Computed values

| Formula | Symmetry | Theory | Remark | Result |
|---|---|---|---|---|
| Y6SnGe2S3 | C2/m | DFT-r2SCAN | - | n(Ge 4s) per atom summed over filled states 1.4; occupied Ge 4s band centre relative to EF -7.95 eV; n(Ge 4p) per atom summed over filled states 3.2; occupied Ge 4p band centre relative to EF -1.53 eV; n(S 3p) per atom summed over filled states 4.7; occupied S 3p band centre relative to EF -4.56 eV |
| AuAlSe2 | P21/m | r2SCAN+rVV10 | - | density of states at the Fermi level 0.062 per eV per atom |
| Ba2MgIn2As4 | C2/m | r2SCAN+rVV10 | - | nearest-neighbour bond length d(In–As) 2.58 Å; nearest-neighbour bond length d(Mg–As) 2.81 Å; nearest-neighbour bond length d(Ba–As) 3.37 Å |
| LaRuSn2 | Cmcm | DFT-r2SCAN | - | cell volume per atom 25 Å^3/atom |
| C4H8CuO6 | P-1 | r2SCAN+rVV10 | - | main component Vzz of the EFG tensor at Cu -15.3 ×10²¹ V/m²; η of the EFG at Cu 0.03; Cu NQCC (absolute value) 81.6 MHz; highest pure quadrupole resonance frequency of copper 40.8 MHz |
| Sc4RhIr2 | R-3m | DFT-r2SCAN | - | mean Bader charge on scandium atoms 1.54 e; mean Bader charge on rhodium atoms -1.30 e; mean Bader charge on iridium atoms -2.43 e |
| Li2ThS3 | C2/m | DFT-r2SCAN | - | n(Th 6d) per atom summed over filled states 2.3; n(Th 5f) per atom summed over filled states 0.7; occupied Th 5f band centre relative to the VBM -0.90 eV; n(S 3p) per atom summed over filled states 4.8; occupied S 3p band centre relative to the VBM -1.35 eV |
| LaIr5P2 | Immm | DFT-r2SCAN | - | density of states at the Fermi level 0.40 per eV per atom |
| FrKNaSb | P-3m1 | r2SCAN+rVV10 | - | Sb NQCC (absolute value) 8.34 MHz; highest pure quadrupole resonance frequency of antimony 2.50 MHz |
| ZrPt9Al2 | P4/mmm | DFT-r2SCAN | - | calculated band gap with SOC 0.00 eV |
| CrPSe3 | P-1 | r2SCAN+rVV10 | - | in-plane electron effective mass 0.98 m0; m*_DOS (electrons) 1.3 m0; effective DOS Nc (T = 300 K) 3.6e+19 cm⁻³; separation between the lowest conduction band and the next one of the same spin 0.07 eV; energy offset to the CBM of the other spin channel 0.41 eV; hole eff. mass 2.1 m0 |
| C4H4Li2O6 | P21/c | r2SCAN+rVV10 | - | bulk/shear modulus ratio 1.83; speed of sound (longitudinal) 5.71 km/s; vt 3.21 km/s; mean sound velocity vm 3.57 km/s; Debye temperature (ΘD) 515 K; minimum lattice thermal conductivity 1.6 W/m·K |
| LaAgTiO4 | P4/nmm | DFT-r2SCAN | elastically unstable | C11 219 GPa; C12 81.3 GPa; C13 108 GPa; C33 141 GPa; C44 -20.5 GPa; C66 70.5 GPa |
| PbCuAsS3 | Pmn21 | DFT-r2SCAN | - | occupied As 4s band centre relative to the VBM -10.99 eV; n(As 4p) per atom summed over filled states 2.8; n(S 3p) per atom summed over filled states 4.6; occupied S 3p band centre relative to the VBM -3.55 eV |
| C17H15CuNO4 | P-1 | r2SCAN+rVV10 | - | cell volume per atom 10 Å^3/atom |
| La2MnO2Se2 | Cmc21 | DFT-r2SCAN | - | electron effective mass along [010] 0.32 m0; electron effective mass along a 1.1 m0 |